1. C15 LuRh2 [Fd-3m]: HSE06 DOS near EF (about ±0.4 eV) 0.515 states/eV per atom
2. PtBiSb [P213]: r²SCAN DOS near EF (about ±0.4 eV) 0.250 states/eV per atom